Relaxed structures from a DFT study of CH on Se's site in free-standing monolayer PdSe2 (pentagonal)

They can include metastable forms and reference structures, such as a clean host or a free molecule. Learned potentials proposed many of the starting structures, and made any amorphous part.

A slab (CHPd24Se47, charge -2, net moment 1 μB), relaxed in r2SCAN+rVV10:
73
Lattice="16.9274 11.692 0 -16.9274 11.692 0 0 0 18" pbc="T T F"
Se -14.216 10.22 7.825
Se -12.399 13.142 7.907
Se -0.272 1.151 7.951
Se 2.907 4.45 7.98
Se -1.145 7.218 8.001
Se -8.451 10.144 8.03
Se 13.787 10.062 7.955
Se -2.774 10.152 7.981
Se -6.851 13.059 7.979
Se -2.809 15.996 8.049
Se -2.719 4.138 8.063
Se -6.835 7.154 8.125
Se 10.033 7.242 8.126
Se -1.17 13.112 8.143
Se -8.471 16.03 8.091
Se -1.286 18.96 8.074
Se 4.313 18.967 8.142
Se 4.458 7.328 8.205
Se 2.801 10.232 8.319
Se 8.412 10.194 8.262
Pd -14.743 12.585 8.309
Se 10.061 13.034 8.277
Se 8.534 15.976 8.329
Se 4.379 13.146 8.383
Se 2.756 16.116 8.426
Pd -0.43 3.557 8.738
Pd -3.336 6.451 8.739
Pd -11.978 9.533 8.731
Pd -0.918 21.35 8.694
Pd 5.083 3.667 8.761
Pd -6.233 9.419 8.769
Pd -9.063 12.38 8.762
Pd -3.41 12.369 8.767
Pd -6.258 15.279 8.785
Pd -3.49 18.191 8.827
Pd -9.073 6.548 8.913
Pd 7.838 6.548 8.917
Pd 2.235 6.596 8.877
Pd -0.607 9.457 8.853
Pd 10.597 9.433 9.002
Pd 10.777 15.231 8.994
Pd -0.636 15.357 8.955
Pd 2.079 18.413 8.98
Pd 5.013 9.521 9.064
C 15.693 11.716 9.134
Pd 13.629 12.101 9.135
Pd 2.152 12.442 9.099
Pd 7.825 12.413 9.062
Pd 4.996 15.384 9.088
Se 1.772 2.949 9.43
Se 0.015 5.814 9.541
Se -3.989 8.705 9.451
Se -9.756 8.812 9.501
Se -11.316 11.74 9.48
Se -5.627 11.659 9.477
Se -4.036 14.585 9.538
Se 1.397 20.8 9.466
Se -5.514 5.796 9.603
Se -9.672 14.597 9.559
Se -5.685 17.486 9.595
Se -4.097 20.377 9.646
Se -3.823 2.809 9.702
Se 5.63 5.855 9.677
Se 1.558 8.765 9.738
Se -0.082 11.683 9.716
Se -0.12 17.649 9.684
Se 5.605 17.656 9.685
Se 7.232 8.765 9.753
Se 11.243 11.651 9.788
Se 7.228 14.649 9.806
Se 5.618 11.741 9.868
Se 1.512 14.669 9.876
H 15.989 11.89 10.175

A slab (CHPd24Se47, charge -2, net moment 1 μB), relaxed in r2SCAN+rVV10:
73
Lattice="16.9274 11.692 0 -16.9274 11.692 0 0 0 18" pbc="T T F"
Se -14.148 10.144 7.88
Se -6.864 7.222 8.026
Se -8.469 10.165 8.005
Se 14.135 10.238 8.003
Se -12.584 13.119 8.023
Se -6.86 13.103 8.024
Se 4.387 18.923 8.027
Se -1.101 1.261 8.119
Se -2.807 4.281 8.06
Se -1.172 7.221 8.144
Se 10.055 7.253 8.12
Se -2.784 10.162 8.094
Se 10.055 13.064 8.139
Se -8.478 16.03 8.113
Se -2.78 16.035 8.101
Se 8.455 15.996 8.132
Se -1.203 19.011 8.105
Se 2.741 4.291 8.247
Se 8.445 10.166 8.221
Se -1.181 13.103 8.17
Se 4.397 13.076 8.238
Se 2.778 16.02 8.197
Se 4.374 7.232 8.269
Se 2.778 10.158 8.317
Pd -14.895 12.327 8.643
Pd -11.928 9.483 8.7
Pd -9.093 12.389 8.748
Pd -0.548 21.364 8.696
Pd -3.414 6.527 8.803
Pd -9.087 6.553 8.807
Pd -6.258 9.461 8.773
Pd -3.42 12.395 8.828
Pd -6.253 15.324 8.823
Pd -3.411 18.269 8.825
Pd -0.622 3.549 8.878
Pd 4.989 3.61 8.885
Pd 7.842 6.543 8.918
Pd 10.687 9.477 8.883
Pd 13.544 12.393 8.863
Pd -0.599 15.349 8.932
Pd 5.006 15.327 8.928
Pd 10.681 15.298 8.857
Pd 2.181 18.291 8.863
Pd 2.16 6.516 9.038
Pd -0.614 9.458 8.954
Pd 5.006 9.46 9.027
C -16.85 11.652 9.041
Pd 2.179 12.407 9.028
Pd 7.839 12.394 8.953
Se -5.635 5.849 9.543
Se -9.723 8.796 9.496
Se -11.334 11.704 9.468
Se -5.654 11.697 9.521
Se -3.975 20.508 9.544
Se 1.611 20.582 9.511
Se -4.002 2.933 9.612
Se -4.041 8.756 9.557
Se 11.317 11.701 9.628
Se -9.709 14.587 9.558
Se -4.03 14.625 9.573
Se -5.623 17.554 9.592
Se -0.023 17.615 9.642
Se 5.616 17.591 9.585
Se 1.515 2.766 9.656
Se -0.063 5.785 9.702
Se 5.638 5.816 9.706
Se 7.239 8.756 9.718
Se -0.044 11.698 9.732
Se 7.229 14.64 9.662
Se 1.558 8.745 9.816
Se 5.631 11.706 9.751
Se 1.594 14.658 9.763
H -0.09 0.087 10.12

A slab (CHPd24Se47, charge +1), relaxed in HSE06:
73
Lattice="17.0428 11.6918 0 -17.0428 11.6918 0 0 0 17" pbc="T T F"
Se -14.209 10.188 7.609
Se 8.477 10.158 7.639
Se 10.086 13.109 7.648
Se -6.907 7.223 7.747
Se 4.405 7.245 7.745
Se 10.105 7.223 7.655
Se 14.122 10.13 7.682
Se -8.513 10.155 7.706
Se -12.613 13.084 7.728
Se -6.915 13.066 7.717
Se 4.4 13.1 7.741
Se -8.528 15.999 7.669
Se 8.523 16.013 7.716
Se 4.428 18.922 7.682
Se 2.823 4.328 7.792
Se -2.825 10.147 7.817
Se 2.803 10.171 7.79
Se -1.241 13.096 7.824
Se -2.837 16.015 7.772
Se 2.802 16.039 7.789
Se -1.245 18.978 7.813
Se -1.235 7.208 7.88
Se -2.754 4.252 7.963
Se -1.196 1.254 8.379
Pd -9.147 6.55 8.449
Pd 7.889 6.543 8.403
Pd -11.996 9.472 8.388
Pd 10.694 9.461 8.385
Pd -14.811 12.413 8.436
Pd -9.148 12.391 8.432
Pd 7.875 12.397 8.397
Pd -6.314 15.31 8.435
Pd 5.054 3.625 8.458
Pd -6.305 9.458 8.485
Pd 5.042 9.477 8.466
Pd 13.527 12.331 8.484
Pd -3.468 12.39 8.525
Pd 2.201 12.409 8.535
Pd -0.626 15.341 8.549
Pd 5.039 15.334 8.467
Pd 10.732 15.309 8.475
Pd -3.481 18.248 8.485
Pd 2.205 18.293 8.486
Pd -0.659 21.291 8.451
Pd -3.459 6.509 8.59
Pd 2.217 6.55 8.559
Pd -0.617 9.46 8.59
Pd -0.532 3.566 8.764
C -0.195 23.194 8.773
Se 7.279 8.781 9.148
Se 11.278 11.695 9.122
Se 5.686 5.855 9.178
Se -9.787 8.784 9.163
Se -11.364 11.683 9.169
Se -5.701 11.697 9.226
Se 5.672 11.712 9.184
Se -9.754 14.629 9.162
Se -4.106 14.631 9.222
Se 7.266 14.623 9.17
Se -5.715 17.55 9.164
Se 5.669 17.567 9.182
Se -4.147 20.47 9.184
Se 1.589 20.585 9.153
Se -4.13 2.865 9.308
Se -5.712 5.842 9.261
Se -4.099 8.758 9.26
Se 1.618 8.791 9.311
Se -0.009 11.709 9.303
Se 1.594 14.65 9.285
Se 0.006 17.592 9.269
Se 1.743 2.933 9.366
Se 0.021 5.85 9.367
H -16.331 11.774 9.391

A slab (CHPd24Se47, net moment 1 μB), relaxed in HSE06:
73
Lattice="17.0428 11.6918 0 -17.0428 11.6918 0 0 0 17" pbc="T T F"
Se -14.231 10.133 7.375
Se -6.916 7.229 7.496
Se 10.113 7.234 7.518
Se -8.523 10.16 7.476
Se 8.507 10.156 7.521
Se 14.223 10.183 7.472
Se -12.689 13.085 7.524
Se -6.928 13.085 7.527
Se 10.11 13.086 7.481
Se -8.53 16.004 7.519
Se 8.52 16.004 7.501
Se 4.409 18.915 7.488
Se -2.793 4.273 7.587
Se 2.79 4.298 7.627
Se -1.218 7.222 7.618
Se 4.402 7.235 7.606
Se -2.821 10.165 7.587
Se 2.815 10.161 7.648
Se 4.409 13.086 7.604
Se -2.815 16.027 7.605
Se 2.81 16.022 7.628
Se -1.221 19.002 7.648
Se -1.071 1.262 7.705
Se -1.228 13.105 7.651
Pd -14.975 12.336 8.115
Pd -9.146 6.549 8.22
Pd -12.003 9.471 8.156
Pd -6.308 9.463 8.24
Pd 10.743 9.474 8.224
Pd -9.167 12.388 8.213
Pd 13.617 12.37 8.248
Pd 10.743 15.306 8.236
Pd -0.571 21.34 8.22
Pd 5.024 3.606 8.281
Pd -3.453 6.522 8.283
Pd 7.893 6.54 8.263
Pd 5.051 9.466 8.329
Pd -3.465 12.397 8.318
Pd 7.899 12.393 8.256
Pd -6.311 15.319 8.27
Pd 5.05 15.325 8.3
Pd -3.453 18.265 8.301
Pd 2.204 18.281 8.322
Pd -0.593 3.561 8.398
Pd 2.198 6.528 8.386
Pd -0.622 9.463 8.372
Pd 2.206 12.399 8.39
Pd -0.616 15.345 8.392
C -0.044 23.295 8.575
Se -9.789 8.784 8.931
Se -11.399 11.684 8.925
Se 11.371 11.705 8.932
Se -4.087 2.904 9.011
Se -5.688 5.842 8.978
Se 5.683 5.832 9.021
Se -4.1 8.757 9.003
Se 7.288 8.773 9.011
Se -5.7 11.692 9.001
Se 5.693 11.702 9.04
Se -9.783 14.607 8.969
Se -4.099 14.633 9.035
Se 7.287 14.631 8.989
Se -5.686 17.557 9
Se 5.678 17.57 8.976
Se -4.07 20.508 8.963
Se 1.624 20.577 8.979
Se 1.595 2.837 9.07
Se -0.018 5.824 9.113
Se 1.591 8.767 9.127
Se -0.013 11.7 9.126
Se 1.601 14.642 9.13
Se 0.004 17.6 9.111
H 0.154 0.158 9.625

A slab (CHPd24Se47, net moment 1 μB), relaxed in HSE06:
73
Lattice="17.0428 11.6918 0 -17.0428 11.6918 0 0 0 17" pbc="T T F"
Se -14.217 10.135 7.374
Se -6.906 7.224 7.529
Se 10.118 7.236 7.506
Se -8.514 10.154 7.494
Se 8.516 10.158 7.526
Se 14.229 10.188 7.468
Se -12.678 13.083 7.537
Se -6.924 13.079 7.521
Se 10.121 13.088 7.506
Se -8.526 16.002 7.514
Se 8.533 16.002 7.528
Se 4.425 18.916 7.485
Se -2.788 4.269 7.62
Se 2.798 4.294 7.64
Se -1.213 7.213 7.629
Se 4.41 7.229 7.604
Se -2.817 10.155 7.579
Se 2.824 10.155 7.631
Se -1.222 13.099 7.611
Se 4.423 13.083 7.585
Se -2.809 16.026 7.56
Se 2.824 16.022 7.598
Se -1.213 19.004 7.612
Se -1.065 1.263 7.724
Pd -14.965 12.334 8.123
Pd -9.138 6.546 8.244
Pd -11.993 9.47 8.166
Pd 10.752 9.472 8.225
Pd -9.158 12.385 8.223
Pd -6.302 15.317 8.249
Pd -0.562 21.338 8.203
Pd 5.033 3.604 8.292
Pd -3.445 6.52 8.31
Pd 7.901 6.539 8.26
Pd -6.299 9.461 8.259
Pd 5.058 9.463 8.321
Pd -3.456 12.394 8.294
Pd 7.906 12.392 8.267
Pd 13.626 12.368 8.267
Pd -0.609 15.342 8.345
Pd 5.058 15.322 8.292
Pd 10.753 15.304 8.272
Pd -3.444 18.262 8.268
Pd 2.213 18.278 8.296
Pd -0.584 3.559 8.42
Pd 2.207 6.527 8.391
Pd -0.614 9.46 8.361
Pd 2.215 12.397 8.359
C -0.033 23.289 8.575
Se -11.39 11.682 8.941
Se 11.381 11.697 8.949
Se -4.077 2.898 9.047
Se -5.679 5.841 9.016
Se 5.693 5.832 9.024
Se -9.783 8.782 8.951
Se -4.087 8.761 9.017
Se 7.294 8.771 9.01
Se -5.686 11.697 8.997
Se 5.695 11.7 9.033
Se -9.771 14.607 8.974
Se -4.085 14.634 9
Se 7.288 14.627 9.003
Se -5.673 17.553 8.975
Se 5.679 17.566 8.981
Se -4.058 20.5 8.95
Se 1.63 20.569 8.963
Se 1.607 2.833 9.084
Se -0.007 5.824 9.128
Se 1.599 8.77 9.118
Se -0.006 11.703 9.094
Se 1.605 14.641 9.091
Se 0.01 17.595 9.069
H 0.174 0.142 9.626

A slab (CHPd24Se47, charge -1), relaxed in HSE06:
73
Lattice="17.0428 11.6918 0 -17.0428 11.6918 0 0 0 17" pbc="T T F"
Se -14.226 10.125 7.398
Se -2.831 4.281 7.545
Se -6.92 7.228 7.523
Se -8.52 10.155 7.483
Se 14.254 10.242 7.497
Se -12.673 13.099 7.492
Se -6.923 13.097 7.517
Se -8.526 16.014 7.547
Se 4.406 18.924 7.508
Se -1.11 1.249 7.628
Se -1.215 7.219 7.587
Se 4.413 7.222 7.638
Se 10.116 7.246 7.561
Se -2.824 10.163 7.56
Se 8.52 10.163 7.602
Se -1.223 13.102 7.611
Se 4.423 13.079 7.629
Se 10.122 13.073 7.582
Se -2.805 16.04 7.578
Se 2.826 16.015 7.617
Se 8.523 15.996 7.553
Se -1.225 19.005 7.61
Se 2.778 4.266 7.652
Se 2.825 10.151 7.655
Pd -14.991 12.317 8.114
Pd -11.996 9.477 8.175
Pd -6.304 9.467 8.243
Pd -9.156 12.386 8.211
Pd -0.541 21.36 8.192
Pd -0.627 3.552 8.318
Pd 5.029 3.604 8.296
Pd -9.146 6.548 8.252
Pd -3.449 6.53 8.266
Pd 7.897 6.542 8.31
Pd -0.624 9.459 8.34
Pd 10.758 9.478 8.291
Pd -3.457 12.398 8.285
Pd 7.901 12.394 8.334
Pd 13.636 12.394 8.328
Pd -6.3 15.325 8.271
Pd 5.055 15.321 8.323
Pd 10.746 15.306 8.294
Pd -3.444 18.273 8.29
Pd 2.2 18.272 8.315
Pd 2.197 6.511 8.385
Pd 5.051 9.458 8.362
Pd 2.21 12.392 8.382
Pd -0.608 15.341 8.355
C -16.947 11.65 8.522
Se -11.396 11.703 8.909
Se -4.066 2.94 9.045
Se -5.671 5.849 8.997
Se -9.781 8.788 8.95
Se -4.091 8.766 8.995
Se -5.688 11.7 8.98
Se 11.39 11.698 9.035
Se -9.781 14.597 8.979
Se -4.081 14.635 9.007
Se 7.283 14.636 9.045
Se -5.67 17.557 9.016
Se 5.672 17.572 8.994
Se -4.029 20.52 8.97
Se 1.619 20.555 8.974
Se 1.523 2.791 9.052
Se -0.024 5.803 9.074
Se 5.684 5.826 9.065
Se 1.576 8.752 9.11
Se 7.282 8.766 9.067
Se -0.016 11.696 9.093
Se 5.685 11.695 9.083
Se 1.601 14.637 9.106
Se -0.01 17.595 9.078
H -0.049 0.081 9.602

A slab (CHPd24Se47, charge +1), relaxed in rev-vdW-DF2:
73
Lattice="17.0348 11.7633 0 -17.0348 11.7633 0 0 0 18" pbc="T T F"
Se -14.213 10.247 8.041
Se 10.112 7.276 8.091
Se -8.512 10.222 8.115
Se 8.476 10.225 8.079
Se 14.142 10.2 8.084
Se -6.903 13.154 8.136
Se 10.094 13.189 8.066
Se -8.529 16.101 8.102
Se 8.517 16.114 8.133
Se 4.435 19.04 8.105
Se -6.892 7.273 8.154
Se 4.405 7.291 8.196
Se -2.82 10.218 8.235
Se 2.8 10.233 8.236
Se -12.622 13.171 8.162
Se 4.411 13.179 8.176
Se -2.828 16.123 8.199
Se 2.801 16.136 8.217
Se 2.8 4.349 8.255
Se -1.213 7.262 8.307
Se -1.223 13.183 8.253
Se -1.221 19.109 8.258
Se -2.749 4.29 8.355
Se -1.146 1.274 8.716
Pd -11.988 9.527 8.839
Pd 10.709 9.523 8.841
Pd 5.044 3.637 8.933
Pd -9.136 6.588 8.895
Pd 7.891 6.581 8.872
Pd -6.298 9.515 8.928
Pd 5.046 9.531 8.944
Pd 13.548 12.41 8.906
Pd -14.846 12.471 8.907
Pd -9.145 12.463 8.88
Pd 7.882 12.471 8.864
Pd -6.306 15.404 8.892
Pd 5.046 15.423 8.928
Pd 10.737 15.401 8.911
Pd -3.466 18.366 8.945
Pd -0.618 21.438 8.885
Pd -3.45 6.551 9.026
Pd 2.212 6.583 9.048
Pd -3.46 12.467 8.976
Pd 2.207 12.482 9.007
Pd -0.616 15.436 9.014
Pd 2.213 18.401 8.951
Pd -0.612 9.521 9.055
Pd -0.536 3.593 9.217
C -0.119 23.349 9.205
Se -9.769 8.83 9.64
Se 11.289 11.764 9.602
Se -5.707 5.869 9.727
Se 5.687 5.877 9.679
Se -4.088 8.806 9.737
Se 7.292 8.827 9.653
Se -11.365 11.745 9.652
Se -5.7 11.761 9.706
Se 5.675 11.775 9.688
Se -9.744 14.703 9.652
Se -4.093 14.715 9.708
Se 7.28 14.707 9.662
Se -5.706 17.651 9.656
Se 5.668 17.667 9.669
Se -4.113 20.602 9.661
Se 1.611 20.698 9.653
Se -4.109 2.876 9.763
Se 1.623 8.838 9.824
Se -0.011 11.777 9.805
Se 1.609 14.731 9.785
Se 0.01 17.691 9.772
Se 1.726 2.925 9.88
Se 0.007 5.883 9.881
H -16.342 11.859 9.959

A slab (CHPd60Se119, charge +1), relaxed in r2SCAN+rVV10:
181
Lattice="33.8549 0 0 0 29.2301 0 0 0 18" pbc="T T F"
Se 15.697 1.395 8.03
Se 21.339 1.397 8.036
Se 14.091 4.325 8.037
Se 15.696 24.773 8.045
Se 21.339 24.77 8.049
Se 8.438 27.708 8.049
Se 14.086 27.702 8.032
Se 19.726 27.696 8.032
Se 25.357 27.687 8.045
Se 10.05 1.397 8.053
Se 26.975 1.415 8.074
Se 8.441 4.336 8.084
Se 19.739 4.321 8.051
Se 25.403 4.321 8.131
Se 15.701 7.246 8.053
Se 21.353 7.245 8.085
Se 10.049 7.252 8.096
Se 14.091 10.172 8.075
Se 19.747 10.165 8.093
Se 10.044 13.093 8.137
Se 15.7 13.089 8.084
Se 21.356 13.083 8.121
Se 14.088 16.011 8.092
Se 19.742 16.003 8.103
Se 10.045 18.93 8.122
Se 15.698 18.928 8.079
Se 21.35 18.922 8.102
Se 19.732 21.844 8.068
Se 25.379 21.832 8.117
Se 8.432 21.857 8.119
Se 14.085 21.853 8.067
Se 4.402 24.769 8.135
Se 10.051 24.771 8.066
Se 26.987 24.762 8.097
Se 2.791 27.726 8.073
Se 30.975 27.675 8.141
Se 4.382 1.405 8.181
Se 27.017 7.234 8.211
Se 8.436 10.178 8.152
Se 25.407 10.157 8.193
Se 27.009 13.077 8.228
Se 8.432 16.016 8.167
Se 25.395 15.996 8.183
Se 4.394 18.944 8.243
Se 27.002 18.92 8.185
Se 2.779 4.327 8.309
Se 4.386 7.248 8.266
Se 31.053 10.144 8.326
Se 2.793 10.165 8.316
Se 4.396 13.093 8.272
Se 32.641 13.085 8.327
Se 2.79 16.023 8.298
Se 31.037 16.013 8.295
Se 32.643 18.955 8.318
Se 2.776 21.885 8.271
Se 31.038 21.867 8.264
Se 32.643 24.834 8.312
Se 31.124 4.256 8.433
Se 32.654 7.21 8.39
Pd 7.836 0.707 8.824
Pd 13.481 0.703 8.792
Pd 19.124 0.698 8.791
Pd 24.761 0.693 8.81
Se 32.705 1.266 8.81
Pd 10.661 3.626 8.813
Pd 16.305 3.624 8.794
Pd 21.95 3.62 8.818
Pd 13.487 6.549 8.815
Pd 19.131 6.545 8.821
Pd 16.308 9.47 8.827
Pd 16.306 15.316 8.847
Pd 13.484 18.242 8.85
Pd 19.128 18.235 8.849
Pd 16.302 21.161 8.826
Pd 21.945 21.157 8.848
Pd 13.481 24.087 8.813
Pd 19.124 24.08 8.809
Pd 24.765 24.074 8.837
Pd 5.011 27.015 8.838
Pd 10.655 27.009 8.806
Pd 16.3 27.007 8.794
Pd 21.939 27.003 8.801
Pd 27.565 27 8.842
Pd 2.185 0.71 8.937
Pd 5.019 3.619 8.949
Pd 27.599 3.611 8.93
Pd 24.78 6.538 8.902
Pd 7.848 6.552 8.891
Pd 10.665 9.475 8.865
Pd 21.954 9.465 8.873
Pd 7.843 12.401 8.939
Pd 13.487 12.396 8.85
Pd 19.132 12.391 8.856
Pd 24.778 12.384 8.94
Pd 10.661 15.321 8.888
Pd 21.952 15.311 8.887
Pd 7.839 18.249 8.924
Pd 24.773 18.232 8.913
Pd 10.657 21.165 8.856
Pd 27.587 21.16 8.926
Pd 7.839 24.095 8.858
Pd 33.235 27.15 8.936
Pd 30.383 0.641 8.955
Pd 5.029 9.472 9.009
Pd 27.606 9.456 8.997
Pd 5.02 15.327 9.008
Pd 27.599 15.31 8.987
Pd 30.416 18.248 9.03
Pd 5.012 21.183 8.966
Pd 2.197 24.14 8.987
Pd 30.407 24.102 8.983
Pd 2.205 6.544 9.108
Pd 30.429 6.504 9.093
Pd 33.254 9.455 9.126
Pd 2.199 12.397 9.077
Pd 30.42 12.381 9.056
Pd 33.242 15.323 9.08
Pd 2.196 18.259 9.056
Pd 33.241 21.195 9.067
Pd 33.329 3.568 9.279
C 33.724 29.051 9.258
Se 16.908 0.007 9.549
Se 11.271 0.007 9.562
Se 22.541 0.004 9.557
Se 28.127 -0.001 9.603
Se 7.267 2.931 9.616
Se 12.883 2.932 9.554
Se 18.518 2.926 9.556
Se 24.152 2.911 9.599
Se 11.28 5.848 9.586
Se 16.911 5.849 9.565
Se 22.545 5.843 9.604
Se 12.889 8.775 9.593
Se 18.519 8.77 9.592
Se 11.281 11.699 9.63
Se 16.912 11.696 9.599
Se 12.886 14.625 9.619
Se 18.518 14.619 9.614
Se 16.91 17.546 9.603
Se 22.546 17.545 9.643
Se 11.277 17.551 9.634
Se 12.88 20.475 9.599
Se 18.515 20.468 9.593
Se 24.149 20.467 9.64
Se 11.272 23.399 9.592
Se 16.908 23.394 9.572
Se 22.543 23.395 9.587
Se 7.234 26.333 9.587
Se 12.875 26.321 9.557
Se 18.514 26.314 9.556
Se 24.147 26.309 9.573
Se 5.643 29.222 9.626
Se 5.663 5.838 9.705
Se 7.27 8.778 9.693
Se 24.154 8.76 9.668
Se 22.547 11.692 9.653
Se 7.254 14.632 9.715
Se 24.154 14.615 9.683
Se 28.186 17.549 9.741
Se 5.643 17.561 9.739
Se 7.244 20.488 9.673
Se 5.639 23.421 9.672
Se 28.169 23.401 9.663
Se 29.756 26.326 9.682
Se 1.607 26.429 9.676
Se 29.764 2.856 9.802
Se 28.173 5.828 9.757
Se 29.799 8.745 9.802
Se 5.65 11.702 9.754
Se 28.189 11.689 9.773
Se 1.605 14.633 9.838
Se 29.799 14.618 9.789
Se 33.844 17.559 9.838
Se 1.602 20.497 9.82
Se 29.783 20.482 9.753
Se 0.01 23.439 9.808
Se 1.731 2.909 9.915
Se 0.013 5.844 9.931
Se 1.627 8.785 9.879
Se 33.844 11.701 9.858
H 0.711 0.089 9.97

A slab (CHPd24Se47, net moment 1 μB), relaxed in rev-vdW-DF2:
73
Lattice="17.0348 11.7633 0 -17.0348 11.7633 0 0 0 18" pbc="T T F"
Se -14.222 10.185 7.839
Se -6.908 7.278 8.001
Se 10.112 7.299 7.999
Se -8.526 10.226 7.974
Se -2.826 10.23 8.046
Se 8.503 10.232 8.045
Se 14.236 10.294 7.968
Se -12.672 13.18 8.018
Se -6.917 13.172 8
Se 10.118 13.171 8.022
Se -8.533 16.117 8.006
Se -2.816 16.137 8.043
Se 8.512 16.106 8.02
Se 4.426 19.035 7.978
Se -1.077 1.272 8.131
Se -2.822 4.3 8.067
Se 2.771 4.31 8.142
Se -1.213 7.266 8.095
Se 4.402 7.275 8.11
Se 2.809 10.222 8.134
Se -1.214 13.189 8.094
Se 4.42 13.168 8.092
Se 2.812 16.122 8.092
Se -1.208 19.147 8.122
Pd -14.998 12.385 8.606
Pd -11.991 9.528 8.68
Pd -9.157 12.465 8.738
Pd -0.53 21.5 8.686
Pd 5.026 3.627 8.813
Pd -9.14 6.588 8.766
Pd -3.453 6.565 8.796
Pd 7.89 6.584 8.79
Pd -6.302 9.523 8.762
Pd 10.748 9.538 8.766
Pd -3.456 12.475 8.801
Pd 7.895 12.47 8.811
Pd 13.624 12.465 8.826
Pd -6.302 15.418 8.762
Pd 5.05 15.415 8.827
Pd 10.738 15.401 8.8
Pd -3.444 18.385 8.778
Pd 2.211 18.39 8.825
Pd -0.618 3.572 8.897
Pd 2.191 6.555 8.92
Pd -0.622 9.518 8.865
Pd 5.046 9.519 8.861
Pd 2.204 12.471 8.892
Pd -0.615 15.439 8.869
C 0.033 23.478 9.072
Se -9.775 8.834 9.504
Se -4.083 8.813 9.549
Se -11.398 11.751 9.472
Se -5.692 11.763 9.537
Se 11.367 11.767 9.537
Se -9.764 14.692 9.523
Se -4.082 14.721 9.543
Se -5.678 17.664 9.524
Se 5.667 17.669 9.545
Se -4.038 20.632 9.502
Se 1.646 20.695 9.508
Se 1.559 2.801 9.618
Se -4.07 2.934 9.603
Se -5.687 5.879 9.553
Se 5.677 5.86 9.592
Se 7.287 8.816 9.581
Se -0.025 11.766 9.648
Se 5.677 11.765 9.608
Se 7.286 14.716 9.571
Se 0.002 17.699 9.617
Se -0.036 5.836 9.653
Se 1.586 8.809 9.673
Se 1.603 14.726 9.653
H -0.019 0.133 10.161
